Simulation summary

Calculations on N3 Si1 Ti4 (space group P63/mmc, #194) with r2SCAN meta-GGA yield a shear modulus of 149 GPa and a Young's modulus of 368 GPa.

With r2SCAN meta-GGA, we obtain for K1 Nb1 O6 Sr1 V1 (space group Fddd, #70) a shear modulus of 118 GPa and a Young's modulus of 293 GPa.

Calculations on Cu1 Ge2 Rh1 Sr1 (space group I-4m2, #119) with r2SCAN+rVV10 yield a shear modulus of 40.1 GPa and a Young's modulus of 104 GPa.

Calculations on Co1 N2 Ta4 (space group Cmcm, #63) with r2SCAN meta-GGA yield a shear modulus of 118 GPa and a Young's modulus of 312 GPa.

With r2SCAN meta-GGA, we obtain for La2Be2GaGe (space group P63mc) a shear modulus of 53 GPa and a Young's modulus of 129 GPa.

With r2SCAN+U+rVV10, we obtain for MnFeIn2O6 (space group Pnma) a shear modulus of 74 GPa and a Young's modulus of 197 GPa.

With r2SCAN+rVV10, we obtain for Fr2 Te1 (space group P63/mmc, #194) a shear modulus of 7 GPa and a Young's modulus of 19 GPa.

With r2SCAN meta-GGA, we obtain for Cu1 Ru1 Zn2 (space group Fm-3m, #225) a shear modulus of 62 GPa.

With DFT (PBEsol), we obtain for C5 Fe2 Ge1 Ti5 (space group P4/mmm, #123) a shear modulus of 151 GPa and a Young's modulus of 372 GPa.

Calculations on Cd3 S2 Se1 (space group P-3m1, #164) with r2SCAN+rVV10 yield a shear modulus of 39 GPa and a Young's modulus of 100 GPa.

Calculations on As1 Mn2 O5 (space group C2/c, #15) with r2SCAN meta-GGA yield a shear modulus of 52 GPa and a Young's modulus of 134 GPa.

In experiments on Mg2SiO4 (forsterite, Pnma), the shear modulus is 80.5 GPa (298 K, Voigt-Reuss-Hill average). In experiments on Mg2SiO4 (orthorhombic, Pnma), the Young's modulus is 201 GPa (polycrystal, 293 K, isotropic average from single-crystal data). Calculations on Mg2SiO4 (space group Pmma) with r2SCAN meta-GGA yield a shear modulus of 120 GPa and a Young's modulus of 294 GPa.

With r2SCAN meta-GGA, we obtain for Fe1 Mn2 Na3 O10 Sc3 Zn1 (space group Cm, #8) a shear modulus of 50 GPa and a Young's modulus of 132 GPa.

With r2SCAN+U, we obtain for Ca1 Fe1 O3 (space group Pnma, #62) a shear modulus of 88 GPa and a Young's modulus of 226 GPa.

Calculations on Mg1 O10 Ti5 (space group P21, #4) with r2SCAN+U yield a shear modulus of 75 GPa and a Young's modulus of 197 GPa.

With r2SCAN+U, we obtain for Mn1 O6 V3 (space group P1, #1) a shear modulus of 78 GPa and a Young's modulus of 208 GPa.

With r2SCAN meta-GGA, we obtain for Cr5 Ta2 Ti1 V1 (space group P-3m1, #164) a shear modulus of 93 GPa and a Young's modulus of 246 GPa.

Calculations on Ag1 O3 Sb1 (space group Fd-3m, #227) with r2SCAN meta-GGA yield a shear modulus of 75 GPa and a Young's modulus of 192 GPa.

With r2SCAN meta-GGA, we obtain for Pt2 Sb1 Sc5 (space group I4/mcm, #140) (no spin) a shear modulus of 25.6 GPa and a Young's modulus of 70.1 GPa.

With r2SCAN meta-GGA, we obtain for Fe1 Pd1 Zr2 (space group Fm-3m, #225) a shear modulus of 39 GPa and a Young's modulus of 107 GPa.

Calculations on Ni1 Pd2 Zn1 (space group P4/mmm, #123) with r2SCAN meta-GGA yield a shear modulus of 47 GPa and a Young's modulus of 128 GPa.

With r2SCAN meta-GGA, we obtain for Ag1 S2 Sb1 (space group R-3m, #166) a shear modulus of 21 GPa and a Young's modulus of 57 GPa.

With r2SCAN+rVV10, we obtain for Li2Ba4MgIrO6F6 (space group I4/mmm) a shear modulus of 65 GPa and a Young's modulus of 160 GPa.

Calculations on CaCuO2 (space group C2/m) with r2SCAN+U yield a shear modulus of 60 GPa and a Young's modulus of 154 GPa.

With r2SCAN meta-GGA, we obtain for Cl20 H20 K1 N5 Ta6 (space group Cm, #8) a shear modulus of 6 GPa and a Young's modulus of 15 GPa.

With r2SCAN meta-GGA, we obtain for NbMn3Al9 (space group P63/mmc) a shear modulus of 61 GPa and a Young's modulus of 152 GPa.

Calculations on Co2 Pt1 Ti1 (space group Fm-3m, #225) with r2SCAN meta-GGA yield a shear modulus of 51 GPa and a Young's modulus of 140 GPa.

Calculations on Co1 Ni2 Si3 V3 (space group Amm2, #38) with DFT (PBEsol) yield a shear modulus of 120 GPa and a Young's modulus of 303 GPa.

Calculations on Al4 Co1 Fe3 (space group P4/mmm, #123) with r2SCAN meta-GGA yield a shear modulus of 95 GPa and a Young's modulus of 233 GPa.

Calculations on As1 Ca2 Cu1 Ge2 (space group R3m, #160) with r2SCAN meta-GGA yield a shear modulus of 42 GPa and a Young's modulus of 104 GPa.

Calculations on LiHf4B6 (space group P-6m2) with r2SCAN meta-GGA yield a shear modulus of 72 GPa and a Young's modulus of 182 GPa.

Calculations on N4 Ni1 Th4 (space group I4/mmm, #139) with r2SCAN meta-GGA yield a shear modulus of 81 GPa and a Young's modulus of 209 GPa.